Simulation summary

Task: estimate the r2SCAN+rVV10 result for initially bare NbN(100), after replacing 5.2 N per nm² by 3 Cl each (0.78 nm² cell) (remark: a rebuilt layer, which a real surface needn't reach; from a provisional projection; the slab may be too thin).
Answer: bond-averaged ICOHP before surface treatment for the retained back bonds to nitrogen of a raised surface niobium atom binding 4 added Cl -3.66 eV and ICOHP on the modified surface averaged over the intact backbonds to N neighbors of a raised surface Nb bearing 4 added Cl -4.73 eV